Computed values

| Crystal | Space group | System | Theory | Remark | Result |
|---|---|---|---|---|---|
| CaAgSI | R-3m | - | HSE06+D3 | - | volume 27.6 Å³/atom |
| hexagonal W2V3C5 | P-6m2, #187 | - | MACE-MPA-0 (machine-learned potential) | - | volume 9.8 Å³/atom |
| hexagonal La2PtCuGe2 | P-6m2, #187 | - | PET-OMat-S (machine-learned potential) | - | bulk modulus 79 GPa |
| rhombohedral Mg4SSe3 | R3m, #160 | - | LDA | - | volume 24.5 Å³/atom |
| rhombohedral Mg5SSeTe3 | R3m, #160 | +1.6% uniaxial strain along [0001] | HSE06 | - | calculated smallest direct gap 2.423 eV |
| orthorhombic TiVW2 | Cmmm, #65 | - | BEEF-vdW | - | volume 15.5 Å³/atom |
| orthorhombic Sc4Ag4Al3Ga | Imm2, #44 | - | MACE-MPA-0 (machine-learned potential) | - | volume 19.1 Å³/atom |
| rhombohedral RbNaSn2Cl6 | R3, #146 | - | B3PW91 | - | calculated band gap 4.45 eV |
| GaAlB2P4 | Amm2 | - | OFR2 | doubtful | mean electron mass 0.40 m_e |
| rhombohedral CsKLiSb | R3m, #160 | - | PET-OMat-S (machine-learned potential) | - | lowest optical phonon at the zone centre (negative if imaginary) 54.89 cm⁻¹ |
| orthorhombic Cs2HgClBr3 | Immm, #71 | -0.5% biaxial strain in the (100) plane | PBEsol | - | lowest optical phonon at the zone centre (negative if imaginary) 29.11 cm⁻¹; mean electronic relative permittivity 3.815; long-wavelength refractive index (mean over directions) 1.953 |
| monoclinic KNaMg2Ge4O10F2 | C2/m, #12 | on the lattice of KNaMg2Si4O10F2 | r2SCAN | - | lowest optical phonon at the zone centre (negative if imaginary) 72.39 cm⁻¹ |
| orthorhombic CoB | Cmcm, #63 | - | PBEsol | - | density of states within about 0.2 eV of the Fermi level 0.352 states/eV per atom; mean Fermi velocity 3.214 10⁵ m/s; shear modulus (Hill average) 157.7 GPa; Young's modulus (Hill average) 407.0 GPa; Poisson's ratio (Hill average) 0.290; longitudinal speed of sound in a polycrystal 8.359 km/s |
| orthorhombic B5N4As | Imm2, #44 | - | GFN1-xTB (tight binding) | - | volume 7.3 Å³/atom |
| tetragonal CsBe4P3 | P4/mmm, #123 | - | PBEsol | - | calculated band gap 0.69 eV |
| tetragonal MgCdPt2In2 | P-4m2, #115 | +1% biaxial strain in the (001) plane | PET-OMAD-S (machine-learned potential) | - | energy relative to the unstrained cell 1.225 meV/atom; mean in-plane stress, positive in tension 0.928 GPa |